Relaxed structures from a DFT study of a Si vacancy near the interface of HfSiO4 on Si(001)

They can include metastable forms and reference structures, such as a clean host or a free molecule. Learned potentials proposed many of the starting structures, and made any amorphous part.

A periodic cell (H4Hf19O88Si122), relaxed in r2SCAN:
233
Lattice="10.8885 0 0 0 10.8885 0 -1.2979 0.0441 32.6726" pbc="T T T"
O 1.194 3.913 0.095
O 3.584 6.802 0.092
O 9.245 1.411 0.164
Si 4.817 5.756 0.446
Si 0.245 5.207 0.471
Si 5.609 10.226 0.463
Si 8.1 2.485 0.643
Si 7.418 8.629 0.648
Si 10.349 0.327 0.707
Si 2.537 7.913 0.732
Si 2.272 2.861 0.773
Si 6.474 1.221 1.78
Si 9.319 4.163 1.755
Si 6.44 6.849 1.819
Si 3.84 4.131 1.921
Si 3.827 9.508 1.881
Si 9.182 9.549 1.901
Si 1.037 1.389 2.076
Si 1.095 6.712 2.075
Si 7.878 5.465 3.122
Si 5.184 2.664 3.175
Si 10.548 8.15 3.247
Si 7.846 0.005 3.299
Si 10.568 2.823 3.317
Si 5.112 8.126 3.309
Si 2.456 10.86 3.275
Si 2.497 5.409 3.401
Si 6.552 4.059 4.537
Si 3.812 1.36 4.614
Si 9.212 1.399 4.633
Si 9.186 6.795 4.601
Si 1.058 9.496 4.614
Si 6.493 9.509 4.647
Si 1.076 4.079 4.71
Si 3.809 6.8 4.728
Si 2.434 2.679 6.011
Si 7.869 2.737 5.996
Si 5.2 5.398 5.983
Si 10.576 5.465 5.997
Si 7.852 8.145 6
Si 2.415 8.171 6.025
Si 5.158 10.889 6.008
Si 10.578 10.888 5.97
Si 3.811 4.051 7.344
Si 1.068 1.316 7.365
Si 6.536 1.36 7.376
Si 9.24 4.081 7.365
Si 1.046 6.813 7.37
Si 6.518 6.777 7.379
Si 3.783 9.54 7.377
Si 9.204 9.528 7.358
Si -0.288 2.69 8.718
Si 5.16 2.699 8.722
Si 2.435 5.426 8.685
Si 7.885 5.426 8.739
Si -0.306 8.188 8.716
Si 5.144 8.161 8.727
Si 2.423 10.874 8.76
Si 7.86 10.871 8.788
Si 9.288 1.331 10.14
Si 3.804 1.356 10.102
Si 1.087 4.058 10.055
Si 6.518 4.053 10.084
Si 3.778 6.787 10.064
Si 9.228 6.828 10.068
Si 1.064 9.5 10.116
Si 6.427 9.531 10.176
Si 7.828 2.638 11.446
Si 2.524 2.776 11.447
Si -0.295 5.421 11.369
Si 5.174 5.468 11.411
Si 2.382 8.082 11.456
Si 7.889 8.188 11.456
Si 4.968 10.849 11.606
Si -0.161 10.895 11.56
Si 9.21 4.074 12.667
Si 3.877 4.136 12.83
Si 1.032 6.713 12.805
Si 6.494 6.836 12.781
Si 9.275 9.522 12.83
Si 6.448 1.305 12.869
Si 1.327 1.403 12.895
Si 3.469 9.455 13.027
Si -0.227 2.754 13.956
Si 7.866 5.41 14.07
Si 5.169 2.741 14.239
Si 2.479 5.451 14.197
Si -0.243 8.146 14.168
Si 5.113 8.194 14.195
Si 7.847 10.824 14.197
Si 1.599 9.573 14.856
Si 3.514 1.403 15.227
Si 9.366 1.352 15.277
Si 1.038 4.061 15.405
Si 9.1 6.849 15.448
Si 6.65 4.033 15.568
Si 3.88 6.775 15.611
Si 6.473 9.511 15.666
Si 0.198 0.077 16.201
Si -0.513 5.289 16.575
Si 5.677 5.811 16.748
Si 2.757 8.539 16.714
Si 4.781 10.85 16.686
Si 2.039 2.445 16.788
Si 8.405 2.898 16.767
Si 7.299 7.568 16.879
O 1.032 1.155 17.137
H -0.289 9.889 17.119
O 9.392 4.143 17.23
O 3.822 9.671 17.459
O 0.316 6.148 17.668
O 5.207 0.917 17.97
O 8.174 2.014 18.082
O 1.961 8.312 18.132
H 5.361 5.456 18.151
O 2.296 2.951 18.31
O 7.6 7.569 18.492
Hf 0.558 7.217 19.241
Si 4.736 1.049 19.515
O 3.109 0.682 19.591
O 9.883 8.605 19.717
O -0.324 0.488 19.751
Hf 3.162 9.462 19.799
Hf 8.829 1.756 19.93
O 4.121 7.772 19.944
Hf 1.5 2.148 19.973
O 9.79 5.93 19.983
O -0.138 3.302 20.134
O 5.061 2.484 20.164
O 4.325 5.086 20.2
O 1.936 6.302 20.233
O 7.509 0.413 20.265
Hf 8.227 7.33 20.345
O 1.251 9.245 20.281
O 8.3 3.674 20.409
Si -0.248 9.884 20.436
O 5.192 10.584 20.367
Si 3.506 6.424 20.64
Si 9.685 4.432 20.693
Si 4.237 3.663 20.963
O 2.692 3.225 21.061
O 7.571 9.026 21.244
Si 6.592 10.405 21.384
O 7.028 6.261 21.638
O 1.36 0.987 21.856
O 3.15 9.795 21.987
O -0.642 9.947 22.001
O 9.313 1.69 22.084
O 3.614 6.658 22.216
O 9.916 4.773 22.27
O 9.268 7.409 22.337
O 4.894 3.914 22.458
O 6.876 0.613 22.604
O 5.698 9.291 22.554
Si 2.644 0.319 22.668
O 3.809 1.38 22.89
Si 7.993 1.694 23.094
Si 9.632 6.076 23.203
Hf 7.308 8.047 23.163
Hf -0.209 0.411 23.277
O 7.313 3.137 23.349
Hf 6.535 5.076 23.305
Hf 4.1 8.237 23.286
O 5.699 7.004 23.863
O 8.222 5.938 24.04
O 2.062 8.002 23.989
O 1.829 10.904 24.053
Hf 4.569 2.702 24.161
O 0.021 6.205 24.161
O 8.873 1.004 24.321
O 7.8 9.17 24.643
Si 1.326 6.832 24.858
O -0.258 10.033 24.917
O 5.665 1.328 24.994
O 5.609 4.412 25.147
O 2.418 5.673 25.194
O 3.943 9.228 25.155
O 3.012 3.131 25.302
Hf 1.726 9.45 25.691
Hf 8.845 10.336 25.775
Si 2.518 4.397 26.19
O 0.952 7.697 26.175
Si 5.894 1.113 26.559
Si 4.504 9.282 26.682
O 7.429 0.69 26.902
O -1.07 1.182 26.94
O 1.062 4.273 26.922
O 5.629 8.175 27.055
O 5.042 10.747 27.059
Hf 5.699 4.436 27.19
O 1.191 10.646 27.181
O 5.611 2.508 27.288
O 3.577 4.617 27.432
O 8.972 9.183 27.386
O 3.144 9.114 27.526
O 7.615 4.717 27.73
Si 0.196 0.778 27.807
O 1.122 2.012 28.393
O 5.178 6.144 28.637
Si 5.786 7.654 28.609
Hf 8.394 1.094 28.665
Hf 0.592 4.093 28.77
O 9.56 3.204 28.877
Si 8.466 8.889 28.885
Si 8.635 4.595 28.98
O 7.374 7.679 28.973
O 3.529 0.838 29.071
O -0.934 5.608 29.057
O -0.598 0.292 29.171
O 7.832 10.263 29.453
Si 2.298 1.691 29.578
O 5.239 3.804 29.557
O 1.608 5.713 29.639
O 4.9 8.566 29.587
Hf 3.675 5.04 29.701
Hf 3.337 9.77 29.671
O 7.164 2.069 29.777
O -1.099 8.5 29.812
O 2.398 3.306 29.889
O 1.601 8.77 29.926
O 7.715 4.545 30.326
Si 6.542 3.392 30.432
Hf 0.162 7.005 30.401
O 1.559 0.666 30.607
Hf 0.18 10.094 30.737
O 3.963 5.378 31.595
O 3.827 10.239 31.583
O -0.946 6.074 31.733
O 6.12 3.175 31.97
H 6.543 8.265 31.952
O 0.397 8.412 32.062
O -1.046 10.778 32.06
H 1.674 2.199 32.353

A periodic cell (H4Hf19O88Si122), relaxed in r2SCAN:
233
Lattice="10.8885 0 0 0 10.8885 0 -1.2979 0.0441 32.6726" pbc="T T T"
O 9.296 1.422 0.146
O 1.259 3.919 0.078
O 3.639 6.809 0.083
Si 4.867 5.757 0.434
Si 5.662 10.229 0.439
Si 0.297 5.201 0.465
Si 8.149 2.491 0.636
Si 7.477 8.637 0.624
Si 10.394 0.337 0.705
Si 2.585 7.914 0.719
Si 2.334 2.862 0.757
Si 9.379 4.162 1.748
Si 6.531 1.219 1.769
Si 6.504 6.852 1.795
Si 3.9 4.13 1.911
Si 3.886 9.511 1.859
Si 9.236 9.552 1.891
Si 1.098 1.393 2.062
Si 1.152 6.71 2.065
Si 7.945 5.474 3.107
Si 5.251 2.668 3.164
Si 10.612 8.156 3.236
Si 7.907 0.009 3.29
Si 10.637 2.828 3.308
Si 5.178 8.131 3.286
Si 2.528 10.868 3.255
Si 2.56 5.412 3.391
Si 6.627 4.063 4.52
Si 3.88 1.365 4.605
Si 9.285 1.399 4.618
Si 9.255 6.797 4.59
Si 1.141 9.498 4.592
Si 6.559 9.509 4.635
Si 1.145 4.082 4.702
Si 3.884 6.803 4.709
Si -0.212 0.009 5.941
Si 2.514 2.693 6.005
Si 7.947 2.744 5.98
Si 5.28 5.407 5.963
Si 10.647 5.468 5.99
Si 2.49 8.168 6.011
Si 7.927 8.151 5.987
Si 5.224 10.887 5.996
Si 6.611 1.361 7.349
Si 3.895 4.07 7.333
Si 9.32 9.528 7.314
Si 1.149 1.33 7.356
Si 9.317 4.082 7.364
Si 1.132 6.804 7.363
Si 6.596 6.778 7.367
Si 3.858 9.53 7.37
Si -0.197 2.707 8.72
Si 5.244 2.712 8.699
Si 2.525 5.435 8.698
Si 7.96 5.43 8.733
Si 5.222 8.149 8.725
Si -0.215 8.184 8.699
Si 2.505 10.882 8.743
Si 7.99 10.882 8.711
Si 9.36 1.338 10.114
Si 3.895 1.366 10.072
Si 1.2 4.052 10.079
Si 6.591 4.058 10.083
Si 3.857 6.788 10.106
Si 9.327 6.817 10.057
Si 1.143 9.508 10.1
Si 6.602 9.53 10.068
Si 5.252 0.02 11.438
Si 7.928 2.664 11.437
Si -0.174 5.449 11.378
Si 7.96 8.161 11.422
Si 2.6 2.73 11.477
Si 5.215 5.399 11.452
Si 2.499 8.168 11.48
Si -0.139 10.875 11.515
Si 9.333 4.075 12.671
Si 1.136 6.774 12.825
Si 6.593 6.773 12.754
Si 9.293 9.524 12.81
Si 3.9 9.553 12.809
Si 1.368 1.298 12.868
Si 6.525 1.39 12.876
Si 3.987 4.001 12.927
Si -0.169 2.669 13.936
Si 7.937 5.364 14.056
Si 5.248 8.168 14.111
Si 2.595 5.462 14.165
Si -0.289 8.119 14.159
Si 7.863 10.839 14.168
Si 2.763 10.87 14.428
Si 5.159 2.549 14.451
Si 9.299 1.42 15.283
Si 1.053 4.116 15.297
Si 9.083 6.851 15.442
Si 1.141 9.483 15.409
Si 6.636 4.059 15.53
Si 3.901 6.859 15.557
Si 6.425 9.576 15.621
Si 4.516 10.897 16.456
Si -0.158 0.138 16.558
Si -0.501 5.325 16.608
Si 5.664 5.852 16.702
Si 8.357 2.979 16.764
Si 2.688 8.463 16.821
Si 7.257 7.622 16.863
Si 1.633 2.686 17.026
O 9.452 4.14 17.248
O 0.878 1.276 17.276
O 3.711 9.691 17.438
H 9.995 10.344 17.649
O 0.349 6.15 17.708
O 4.846 1.018 17.766
O 8.164 2.066 18.075
H 5.315 5.502 18.103
O 2.129 8.105 18.327
O 2.148 3.108 18.452
O 7.565 7.614 18.476
Hf 0.536 7.197 19.327
Si 4.563 1.074 19.372
O 2.952 0.699 19.59
O 9.857 8.603 19.749
O -0.372 0.517 19.842
Hf 3.15 9.443 19.826
Hf 8.754 1.777 19.939
O 9.725 5.929 19.978
Hf 1.395 2.119 20.128
O 4.937 2.486 20.056
O 7.423 0.433 20.21
O -0.222 3.303 20.174
O 4.208 5.083 20.224
O 4.058 7.769 20.238
O 5.102 10.611 20.226
Hf 8.172 7.353 20.328
O 1.21 9.279 20.257
O 8.216 3.687 20.431
O 1.824 6.292 20.433
Si -0.288 9.889 20.476
Si 9.603 4.445 20.71
Si 3.407 6.376 20.807
Si 4.177 3.638 20.954
O 2.639 3.199 21.147
O 7.52 9.062 21.202
Si 6.507 10.428 21.321
O 6.976 6.288 21.62
O 1.302 1.006 21.948
O 3.082 9.816 22.012
O -0.663 9.931 22.043
O 9.244 1.678 22.096
O 9.848 4.791 22.279
O 9.211 7.429 22.329
O 4.904 3.869 22.416
O 3.551 6.5 22.392
O 5.627 9.311 22.48
O 6.795 0.633 22.551
Si 2.601 0.321 22.735
O 3.779 1.365 22.929
Si 7.918 1.686 23.097
Hf 7.254 8.094 23.132
Si 9.576 6.101 23.204
Hf -0.273 0.4 23.33
Hf 6.489 5.104 23.291
Hf 4.04 8.225 23.253
O 7.25 3.134 23.369
O 5.674 7.044 23.843
O 8.169 5.953 24.035
O 2.013 8.014 23.987
Hf 4.598 2.699 24.149
O 1.786 10.903 24.115
O -0.027 6.224 24.151
O 8.791 0.982 24.326
O 7.735 9.187 24.637
Si 1.289 6.827 24.848
O -0.312 10.021 24.946
O 5.696 1.324 24.983
O 5.587 4.445 25.133
O 3.941 9.191 25.119
O 2.379 5.666 25.175
O 3.033 3.137 25.284
Hf 1.712 9.427 25.722
Hf 8.791 10.32 25.797
Si 2.515 4.394 26.171
O 0.924 7.676 26.18
Si 5.879 1.112 26.554
Si 4.503 9.264 26.647
O 7.402 0.682 26.935
O 9.796 1.162 26.941
O 1.061 4.251 26.907
O 5.636 8.174 27.041
O 5.013 10.74 27.013
Hf 5.69 4.443 27.177
O 1.157 10.607 27.213
O 5.58 2.513 27.266
O 3.571 4.629 27.413
O 8.944 9.165 27.396
O 3.135 9.1 27.483
O 7.61 4.712 27.711
Si 0.173 0.765 27.812
O 1.112 2 28.375
O 5.175 6.141 28.619
Si 5.782 7.65 28.597
Hf 8.382 1.088 28.684
Hf 0.589 4.085 28.754
O 9.554 3.201 28.864
Si 8.456 8.88 28.904
O 3.538 0.839 29.03
Si 8.634 4.596 28.961
O -0.933 5.605 29.036
O 7.364 7.67 28.984
O -0.612 0.299 29.186
Si 2.304 1.684 29.545
O 7.825 10.254 29.473
O 5.239 3.803 29.55
O 1.609 5.704 29.625
O 4.888 8.566 29.561
Hf 3.673 5.037 29.689
Hf 3.339 9.781 29.665
O 7.154 2.072 29.782
O -1.098 8.495 29.815
O 2.399 3.297 29.861
O 1.614 8.761 29.905
O 7.716 4.554 30.308
Si 6.543 3.404 30.431
Hf 0.173 6.998 30.388
O 1.587 0.641 30.573
Hf 0.194 10.08 30.727
O 3.986 5.374 31.575
O 3.865 10.251 31.56
O -0.922 6.064 31.722
H 6.61 8.276 31.929
O 6.148 3.191 31.976
O 0.432 8.4 32.049
O -1.004 10.775 32.06
H 1.734 2.201 32.334

A periodic cell (H4Hf19O88Si122), relaxed in r2SCAN:
233
Lattice="10.8885 0 0 0 10.8885 0 -1.2979 0.0441 32.6726" pbc="T T T"
O 9.265 1.441 0.14
O 1.227 3.947 0.054
O 3.615 6.828 0.073
Si 4.845 5.781 0.432
Si 5.645 10.251 0.432
Si 0.267 5.227 0.452
Si 8.12 2.509 0.632
Si 7.455 8.658 0.608
Si 10.367 0.357 0.688
Si 2.303 2.892 0.735
Si 2.566 7.934 0.718
Si 9.35 4.187 1.729
Si 6.501 1.239 1.759
Si 6.478 6.88 1.782
Si 3.865 9.537 1.844
Si 3.867 4.156 1.895
Si 9.21 9.574 1.873
Si 1.069 1.422 2.035
Si 1.126 6.73 2.054
Si 5.215 2.691 3.141
Si 7.915 5.499 3.081
Si 2.498 0.01 3.221
Si 10.584 8.18 3.212
Si 7.88 0.03 3.271
Si 10.607 2.853 3.282
Si 5.152 8.158 3.268
Si 2.531 5.434 3.377
Si 6.589 4.089 4.484
Si 3.839 1.393 4.577
Si 9.254 1.427 4.59
Si 9.221 6.825 4.559
Si 1.114 9.533 4.553
Si 6.528 9.536 4.613
Si 1.109 4.107 4.679
Si 3.852 6.833 4.684
Si 10.649 0.037 5.902
Si 7.907 2.773 5.938
Si 5.247 5.431 5.927
Si 5.183 0.028 5.958
Si 2.475 2.721 5.98
Si 10.607 5.497 5.953
Si 2.456 8.207 5.971
Si 7.895 8.175 5.957
Si 1.108 1.359 7.326
Si 6.564 1.394 7.298
Si 3.856 4.106 7.297
Si 9.264 4.117 7.317
Si 1.088 6.85 7.307
Si 6.564 6.795 7.329
Si 3.822 9.562 7.334
Si 9.295 9.555 7.267
Si 7.948 0.02 8.634
Si 2.477 5.492 8.632
Si 2.463 0.017 8.707
Si -0.26 2.746 8.663
Si 5.212 2.752 8.654
Si 7.925 5.461 8.709
Si -0.26 8.204 8.664
Si 5.192 8.169 8.67
Si 3.863 1.403 10.008
Si 9.28 1.373 10.036
Si 1.115 4.138 9.983
Si 3.813 6.829 10.047
Si 9.288 6.845 10.047
Si 6.607 9.524 9.988
Si 6.551 4.093 10.056
Si 1.096 9.525 10.054
Si 2.503 2.811 11.315
Si 5.255 10.899 11.304
Si 7.905 2.713 11.409
Si -0.225 5.487 11.385
Si 5.181 5.466 11.399
Si 2.453 8.184 11.438
Si 7.928 8.18 11.425
Si -0.255 10.889 11.403
Si 1.206 1.397 12.624
Si 9.293 4.104 12.699
Si 3.896 9.597 12.679
Si 6.536 1.324 12.773
Si 3.83 4.108 12.781
Si 1.114 6.8 12.834
Si 6.527 6.821 12.77
Si 9.264 9.555 12.813
Si 2.813 0.33 13.975
Si -0.164 2.715 13.952
Si 4.983 2.514 14.079
Si 7.846 5.362 14.068
Si 5.175 8.253 14.117
Si 2.499 5.441 14.227
Si -0.216 8.232 14.163
Si 7.841 10.854 14.218
Si 9.352 1.405 15.301
Si 1.355 9.73 15.292
Si 9.153 6.826 15.433
Si 1.198 3.89 15.465
Si 6.485 3.936 15.531
Si 3.87 6.893 15.553
Si 6.35 9.615 15.679
Si -0.054 0.147 16.59
Si -0.451 5.199 16.588
Si 5.628 5.827 16.677
Si 8.312 2.908 16.756
Si 2.716 8.565 16.819
Si 4.439 0.227 16.869
Si 7.288 7.572 16.875
Si 2.233 2.16 17.017
O 9.297 4.172 17.174
O 0.934 1.185 17.463
H 10.1 10.152 17.532
O 3.716 9.735 17.622
O 0.319 6.051 17.724
O 5.19 0.964 18.137
O 8.174 2.013 18.084
H 5.255 5.507 18.079
O 1.98 8.18 18.23
O 2.435 2.896 18.444
O 7.564 7.546 18.491
Hf 0.529 7.15 19.297
O 3.081 0.656 19.738
Si 4.704 1.041 19.677
O -0.38 0.447 19.843
O 9.861 8.553 19.769
Hf 8.785 1.721 19.949
Hf 3.138 9.427 19.88
Hf 1.46 2.108 20.049
O 9.737 5.887 20.003
O -0.174 3.275 20.138
O 4.091 7.736 20.061
O 7.46 0.39 20.299
O 5.03 2.463 20.337
O 4.269 5.054 20.267
O 1.881 6.268 20.343
O 1.22 9.224 20.322
O 8.261 3.633 20.445
Hf 8.182 7.293 20.36
Si -0.285 9.836 20.503
O 5.16 10.545 20.465
Si 9.646 4.392 20.718
Si 3.458 6.387 20.734
Si 4.165 3.65 21.063
O 2.62 3.212 21.158
O 7.554 8.993 21.272
Si 6.575 10.366 21.438
O 6.995 6.229 21.663
O 1.334 0.958 21.915
O 9.288 1.661 22.109
O 3.123 9.765 22.063
O -0.664 9.897 22.071
O 9.899 4.734 22.293
O 3.574 6.599 22.311
O 9.245 7.365 22.347
O 4.829 3.923 22.549
O 5.693 9.249 22.605
Si 2.624 0.296 22.73
O 6.868 0.57 22.653
O 3.788 1.359 22.94
Si 7.973 1.67 23.122
Si 9.616 6.04 23.221
Hf 7.303 8.01 23.199
Hf -0.232 0.387 23.322
Hf 6.507 5.05 23.342
Hf 4.087 8.206 23.33
O 7.28 3.109 23.369
O 5.694 6.972 23.908
O 2.041 7.996 24.031
O 8.209 5.908 24.063
O 1.807 10.896 24.115
Hf 4.544 2.68 24.22
O 0.007 6.184 24.175
O 8.857 0.996 24.356
O 7.797 9.144 24.669
Si 1.304 6.815 24.884
O 5.651 1.297 25.029
O -0.277 10.017 24.965
O 5.597 4.386 25.188
O 2.406 5.661 25.211
O 3.939 9.217 25.173
O 2.985 3.111 25.35
Hf 1.709 9.426 25.732
Hf 8.822 10.325 25.803
Si 2.502 4.394 26.216
O 0.925 7.671 26.208
Si 5.882 1.094 26.594
Si 4.503 9.262 26.696
O 7.421 0.688 26.934
O 1.043 4.283 26.943
O 9.811 1.181 26.954
O 5.628 8.155 27.064
O 5.045 10.718 27.097
Hf 5.691 4.42 27.224
O 1.184 10.631 27.222
O 5.587 2.491 27.314
O 8.957 9.178 27.412
O 3.564 4.621 27.453
O 3.136 9.093 27.532
O 7.612 4.709 27.739
Si 0.189 0.781 27.82
O 1.118 2.018 28.395
Si 5.785 7.649 28.623
Hf 8.391 1.1 28.688
O 5.177 6.14 28.653
Hf 0.584 4.095 28.79
O 9.555 3.208 28.897
Si 8.457 8.894 28.912
Si 8.633 4.601 28.989
O 7.368 7.681 29
O 3.531 0.849 29.05
O -0.937 5.613 29.06
O -0.603 0.307 29.188
O 7.827 10.269 29.48
Si 2.303 1.697 29.57
O 5.236 3.806 29.555
O 1.607 5.717 29.648
O 4.893 8.568 29.589
Hf 3.667 5.047 29.702
Hf 3.337 9.783 29.661
O 7.159 2.079 29.794
O -1.098 8.511 29.823
O 2.397 3.308 29.894
O 1.607 8.771 29.923
O 7.71 4.559 30.333
Si 6.537 3.406 30.437
Hf 0.168 7.019 30.394
O 1.577 0.662 30.599
Hf 0.19 10.099 30.734
O 3.984 5.389 31.587
O 3.855 10.27 31.558
O -0.953 6.103 31.722
H 6.586 8.296 31.913
O 6.114 3.199 31.975
O -1.033 10.796 32.046
O 0.407 8.425 32.059
H 1.71 2.231 32.319

A periodic cell (H4Hf19O88Si122, charge +1, net moment 1 μB), relaxed in r2SCAN:
233
Lattice="10.8885 0 0 0 10.8885 0 -1.2979 0.0441 32.6726" pbc="T T T"
O 9.288 1.439 0.144
O 1.25 3.934 0.072
O 3.637 6.826 0.082
Si 4.863 5.773 0.43
Si 5.658 10.245 0.439
Si 0.289 5.216 0.459
Si 8.139 2.507 0.63
Si 7.472 8.653 0.616
Si 10.387 0.354 0.699
Si 2.327 2.878 0.747
Si 2.58 7.928 0.717
Si 9.371 4.179 1.739
Si 6.524 1.235 1.763
Si 6.499 6.87 1.787
Si 3.892 4.147 1.901
Si 3.881 9.528 1.855
Si 9.23 9.568 1.883
Si 1.091 1.411 2.053
Si 1.146 6.724 2.059
Si 7.939 5.493 3.095
Si 5.244 2.687 3.152
Si 10.607 8.174 3.224
Si 2.522 10.887 3.245
Si 7.902 0.025 3.28
Si 10.63 2.846 3.296
Si 5.174 8.149 3.277
Si 2.555 5.428 3.381
Si 6.619 4.082 4.505
Si 3.873 1.386 4.592
Si 9.279 1.417 4.605
Si 9.249 6.817 4.576
Si 1.135 9.518 4.578
Si 6.554 9.527 4.623
Si 1.137 4.101 4.69
Si 3.877 6.821 4.697
Si -0.219 0.028 5.925
Si 5.274 5.425 5.946
Si 5.219 0.022 5.977
Si 2.506 2.715 5.991
Si 7.939 2.763 5.962
Si 10.641 5.489 5.973
Si 2.483 8.188 5.995
Si 7.923 8.171 5.973
Si 1.142 1.349 7.337
Si 6.606 1.38 7.33
Si 3.887 4.094 7.318
Si 9.308 4.103 7.34
Si 1.123 6.827 7.346
Si 6.59 6.795 7.347
Si 9.316 9.546 7.299
Si 3.851 9.555 7.346
Si 7.986 0.013 8.692
Si -0.206 2.732 8.691
Si 5.238 2.733 8.675
Si 2.516 5.463 8.679
Si 7.958 5.452 8.713
Si -0.222 8.202 8.688
Si 5.22 8.178 8.692
Si 2.493 10.898 8.723
Si 3.887 1.385 10.039
Si 1.179 4.083 10.049
Si 9.319 6.836 10.046
Si 6.603 9.54 10.043
Si 9.363 1.357 10.085
Si 6.584 4.079 10.054
Si 3.846 6.837 10.072
Si 1.137 9.527 10.087
Si 5.231 0.018 11.394
Si 2.571 2.745 11.425
Si 7.942 2.698 11.399
Si -0.184 5.474 11.372
Si 5.226 5.464 11.394
Si 7.957 8.181 11.415
Si 2.494 8.196 11.476
Si -0.145 10.897 11.496
Si 9.329 4.094 12.667
Si 1.357 1.328 12.842
Si 6.563 1.351 12.796
Si 3.915 4.106 12.812
Si 1.125 6.804 12.82
Si 6.585 6.798 12.755
Si 9.295 9.545 12.8
Si 3.898 9.581 12.809
Si -0.176 2.684 13.928
Si 7.941 5.392 14.051
Si 5.233 8.182 14.117
Si 5.303 2.779 14.164
Si 2.567 5.486 14.17
Si -0.267 8.17 14.161
Si 7.864 10.844 14.171
Si 2.794 0.06 14.408
Si 9.301 1.425 15.272
Si 1.05 4.109 15.303
Si 9.112 6.868 15.443
Si 1.181 9.543 15.419
Si 6.653 4.091 15.571
Si 3.888 6.861 15.561
Si 6.467 9.541 15.629
Si -0.177 0.146 16.572
Si -0.497 5.324 16.616
Si 4.587 10.786 16.564
Si 5.649 5.869 16.721
Si 8.369 2.957 16.776
Si 2.664 8.441 16.842
Si 7.288 7.598 16.881
Si 1.601 2.69 17.053
O 9.434 4.147 17.239
O 0.811 1.303 17.317
O 3.741 9.624 17.455
H 9.961 10.317 17.63
O 0.352 6.138 17.716
O 4.911 0.965 17.8
O 8.179 2.038 18.076
H 5.302 5.502 18.117
O 2.071 8.129 18.333
O 2.171 3.092 18.459
O 7.578 7.592 18.486
Si 4.582 1.042 19.408
Hf 0.527 7.17 19.358
O 2.964 0.67 19.576
O 9.854 8.58 19.763
O -0.37 0.478 19.852
Hf 3.139 9.423 19.908
Hf 8.76 1.739 19.958
O 9.727 5.899 19.986
Hf 1.403 2.093 20.145
O 4.948 2.461 20.071
O 7.416 0.405 20.219
O -0.208 3.279 20.178
O 4.227 5.053 20.228
O 4.068 7.738 20.18
O 1.202 9.233 20.321
O 5.1 10.584 20.265
O 8.227 3.654 20.425
O 1.845 6.264 20.424
Hf 8.169 7.323 20.358
Si -0.297 9.857 20.508
Si 9.608 4.414 20.72
Si 3.43 6.357 20.794
Si 4.189 3.616 20.971
O 2.649 3.175 21.152
O 7.525 9.036 21.223
Si 6.514 10.402 21.352
O 6.976 6.26 21.631
O 1.312 0.973 21.948
O 3.093 9.794 22.035
O 9.249 1.657 22.093
O -0.682 9.913 22.069
O 9.85 4.762 22.288
O 9.221 7.399 22.327
O 4.906 3.848 22.434
O 3.579 6.508 22.374
O 5.634 9.287 22.504
O 6.806 0.617 22.566
Si 2.606 0.304 22.757
O 3.783 1.349 22.934
Si 7.93 1.673 23.105
Si 9.586 6.077 23.212
Hf 7.269 8.066 23.162
Hf 6.498 5.07 23.317
Hf 4.063 8.199 23.3
Hf -0.269 0.381 23.353
O 7.282 3.13 23.368
O 5.685 7.022 23.875
O 8.178 5.947 24.044
O 2.028 8 24
O 1.787 10.891 24.131
Hf 4.572 2.691 24.177
O -0.015 6.21 24.151
O 8.805 0.975 24.333
O 7.742 9.183 24.642
Si 1.297 6.814 24.857
O 5.688 1.323 24.991
O -0.31 10.007 24.961
O 5.581 4.423 25.137
O 3.944 9.192 25.14
O 2.389 5.653 25.175
O 3.008 3.119 25.305
Hf 1.715 9.413 25.747
Hf 8.793 10.314 25.816
Si 2.505 4.389 26.184
O 0.928 7.66 26.19
Si 5.879 1.111 26.563
Si 4.505 9.266 26.668
O 7.403 0.681 26.936
O 9.795 1.158 26.941
O 1.049 4.263 26.914
O 5.012 10.743 27.029
O 5.639 8.177 27.056
Hf 5.686 4.441 27.196
O 1.152 10.601 27.226
O 5.581 2.512 27.273
O 3.565 4.625 27.421
O 8.936 9.154 27.404
O 3.132 9.098 27.495
O 7.605 4.719 27.718
Si 0.171 0.769 27.817
O 1.111 2.005 28.373
O 5.165 6.146 28.625
Si 5.778 7.653 28.613
Hf 8.378 1.097 28.69
Hf 0.582 4.09 28.762
O 9.548 3.207 28.867
Si 8.448 8.883 28.915
O 3.536 0.844 29.031
Si 8.63 4.603 28.967
O -0.936 5.611 29.042
O 7.358 7.672 29.005
O -0.617 0.31 29.192
Si 2.303 1.689 29.545
O 5.238 3.811 29.541
O 7.82 10.261 29.474
O 1.606 5.709 29.628
O 4.881 8.57 29.573
Hf 3.664 5.043 29.691
Hf 3.333 9.788 29.672
O 7.148 2.078 29.788
O -1.102 8.505 29.821
O 2.394 3.301 29.866
O 1.607 8.765 29.91
O 7.711 4.561 30.312
Si 6.537 3.412 30.43
Hf 0.171 7.009 30.386
O 1.585 0.645 30.573
Hf 0.189 10.089 30.729
O 3.984 5.382 31.577
O 3.859 10.265 31.564
O -0.931 6.082 31.721
H 6.604 8.293 31.921
O 6.133 3.205 31.974
O 0.423 8.414 32.053
O -1.01 10.791 32.058
H 1.728 2.214 32.325
